Simulation summary

amorphous HfO2 with 6.7 OH per nm², reaction O-H* + Si2H6 → O-SiH2(SiH3)* + H2, 1.19 nm² cell by optB88-vdW//r2SCAN+rVV10 (remark: r2SCAN+rVV10 missed its lab check on barriers; one patch of a glass that a learned potential made) => Ea from the adsorbed state 0.85 eV, transition-state energy relative to the separated reactants 0.17 eV